Calculated properties

With PW91, we obtain for KAgCl2 in P-3m1 (on the lattice of RbAgCl2) a conduction-band effective mass of 0.40 m_e.
With PW91, we obtain for Ga3Ge in Pm-3m (remark: doubtful) a mean density of states in a window of roughly ±0.2 eV centred on E_F of 0.350 states/eV per atom and a Fermi-surface average of v_F of 11.63 10⁵ m/s.